## YB2 (space group P6/mmm), constrained to the ScB2 lattice
WC results
density of states within about 0.2 eV of the Fermi level: 0.407 states/eV per atom
mean Fermi velocity: 5.347 10⁵ m/s

## NbYBe2Si2 (space group P-3m1), biaxial ε_∥ = +2%, (0001) plane
DFT (r2SCAN) results
density of states within about 0.2 eV of the Fermi level: 0.199 states/eV per atom

## ZrHgNSb (space group P3m1)
MS2 results
remark: doubtful
density of states within about 0.2 eV of the Fermi level: 0.166 states/eV per atom

## TiEuO3 (space group I4/mcm), +2.4% biaxial strain in (001), no Poisson relaxation
DFT-LDA results
remark: doubtful
density of states within about 0.2 eV of the Fermi level: 0.817 states/eV per atom
spin polarisation near the Fermi level: 71.77 %

## SbVSe4 (space group P-6m2), constrained to the SbVS4 lattice
PBE+D3(BJ) results
density of states within about 0.2 eV of the Fermi level: 0.628 states/eV per atom
spin polarisation near the Fermi level: -23.77 %
largest spin moment on one atom: 0.614 μB

## AlB3N2P2 (space group P3m1), at 1 GPa
GFN1-xTB (tight binding) results
density of states within about 0.2 eV of the Fermi level: 0.116 states/eV per atom

## GaIn3Ag3Au (space group Amm2), biaxial ε_∥ = -3%, (010) plane
DFT (PBE) results
density of states within about 0.2 eV of the Fermi level: 0.352 states/eV per atom
energy relative to the unstrained cell: 7.445 meV/atom
mean in-plane stress, positive in tension: -1.901 GPa

## PbGeS2Se2, freestanding sheet, in-plane strain: +2.4%, biaxial
DFT-LDA results
density of states within about 0.2 eV of the Fermi level: 0.309 states/eV per atom
energy relative to the unstrained cell: 12.24 meV/atom
mean in-plane stress, positive in tension: 2.042 N/m